Calculated properties

According to rev-vdW-DF2, substitutional H on the N site (H_N) in freestanding monolayer h-BN (remark: depends on the cell's size; a lower bound, as the guest's own compounds aren't counted; not checked against measurements) has an E^f(q = 0) at the B-rich limit, H chemical potential set by gaseous H2 of 3.43 eV and an E^f(q = 0) at the N-rich limit, H chemical potential set by gaseous H2 of 5.98 eV.